Simulation summary

Crystal	Symmetry	Case	Functional	Remark	Result
amorphous In-Ga oxide (In:Ga = 1:2)	-	Ga atom (with a share of the trapped electrons; neighbours O at 1.86, 1.96, 2.01 and 2.14 Å; nearest metal In at 2.91 Å; 1.93 Å from the defect) at an O vacancy (charge 0; the missing O was bonded to 1 In and 3 Ga; nearest metals In at 1.8 Å, Ga at 1.9 Å, Ga at 2.3 Å, Ga at 2.3 Å and Ga at 3.2 Å)	r2SCAN ΔSCF	not checked against measurements; a learned potential made the glass	ΔBE(Ga 2p) relative to the Ga mean in the defect-free film -0.37 eV
baddeleyite (ZrO₂)	-	V_O-mediated Cl_O diffusion, path: the lowest for long-range travel within one plane, charge +1	DFT (r2SCAN)	a rival form or path lies close; not checked against measurements	volume of migration, defined as +∂E_m/∂p 1.4 Å^3; biaxial strain sensitivity of the activation energy for migration, (001) plane, tension positive -13 meV/%; strain sensitivity of the diffusion (migration) barrier, ∂E_m/∂ε, uniaxial stress along [100], tension positive -18 meV/%
bare m-HfO₂(1̄11) surface	-	surface O atom (bonded to 2 Hf, and to Mo of the adsorbate; 0.2 Å above the adsorbate-free surface's top heavy atom) beside reacted MoF6 (split into F5Mo (on Hf and O) and F (on Hf)), surface coverage 0.76 nm⁻²	PBEsol ΔSCF on r2SCAN+rVV10 geometries	its lab check passed, but had no case like this; other products may be lower; less sure, as electrons probably drifted into a level that the hole pulls down	O 1s core ionization energy (relative to the vacuum level of the surface with no adsorbate, calibrated using one experimental peak) 537.15 eV; O 1s CLS relative to the substrate component 1.50 eV
InGaZnO₄ (amorphous, quench rate = 270 K/ps)	-	Ga atom (bonded to 5 O at 1.90 to 2.10 Å), quenched structure 6, no defects	r2SCAN with semicore states	such values missed their lab check; a learned potential made the glass	⁷¹Ga quadrupolar coupling constant C_Q -17.0 MHz
dissociation of an isolated RuCl₂(CO)₃ molecule into RuCl(CO)₃ and Cl⁻ upon capture of a free electron	-	-	r2SCAN-D4//ωB97X-D3(BJ)	not checked against measurements	0 K thermochemical threshold energy -0.40 eV
pair of neutral Ne and Ge atoms in vacuum	-	minimum-energy electronic state among those found	scalar-relativistic r2SCAN	-	splitting between the two lowest-energy electron configurations found (R = 2.4 Å) 0.56 eV; splitting between the two lowest-energy electron configurations found (R = 2.6 Å) 0.35 eV
amorphous In-Ga-Zn-O (In:Ga:Zn = 2:3:1)	-	O atom (bonded to 2 Ga and 1 Zn at 1.83 to 2.00 Å), quenched structure 1, no defects	LAK on r2SCAN geometries	such values missed their lab check; a learned potential made the glass	C_Q(¹⁷O) 4.03 MHz
gas-phase dissociative electron attachment e⁻ + Ga(iPr)3 → Ga(iPr)2⁻ + iPr	-	-	B2GP-PLYP-D3(BJ)//ωB97X-D3(BJ)	not checked against measurements	0 K thermochemical threshold energy 1.69 eV
adlayer of atomic Mo on Mo/Si-terminated tetragonal MoSi2(110)	-	surface cell area 1.25 nm²	optB88-vdW//rev-vdW-DF2	not checked against measurements; lies above a mixture of thinner and denser layers in rev-vdW-DF2	ΔE_f per adsorbate at 3.2 nm^-2 vs. Mo(s), mean 1.25 eV; ΔE_f per adsorbate at 5.6 nm^-2 vs. Mo(s), mean 1.15 eV; ΔE_f per adsorbate at 7.2 nm^-2 vs. Mo(s), mean 1.03 eV; ΔE_f per adsorbate at 8.8 nm^-2 vs. Mo(s), mean 1.00 eV; ΔE_f per adsorbate at 11.2 nm^-2 vs. Mo(s), mean 0.85 eV; ΔE_f per adsorbate at 12.8 nm^-2 vs. Mo(s), mean 0.79 eV
MoCl₃(a) → MoCl₂(a) + Cl(a) on the Si-terminated (110) face of Mo₃Si	-	-	RPBE//rev-vdW-DF2	no saddle was found on the path	top of the proposed energy profile, referenced to the adsorbed reactant 0.20 eV
Zr₂Si	I4/mcm	Zr_Si	RPBE + dilute-defect thermodynamics	not checked against measurements	effective formation energy at 300 °C in the stoichiometric crystal 3.19 eV; apparent activation energy of defect formation at 300 °C for a 0.2 at.% Si excess 5.49 eV; apparent activation energy of defect formation at 300 °C for a 0.2 at.% Zr excess 0.00 eV
reaction Ni(dmap)* → Ni(CH3N(CH3)CH2C(CH3)O)* + H* on Ni/Si-terminated NiSi(010) (axes b < a < c)	-	dmap: 1-dimethylamino-2-propoxide	harmonic transition-state theory on RPBE//rev-vdW-DF2	the barrier may be too low, as DFT didn't follow the whole path	log₁₀ of the forward rate constant k_f (s⁻¹) at 200 °C -2.0; log₁₀ of the forward rate constant k_f (s⁻¹) at 300 °C 0.6; log₁₀ of the forward rate constant k_f (s⁻¹) at 400 °C 2.5; lg(k_rev/s⁻¹) at 300 °C, site-normalised, unit coverages 4.4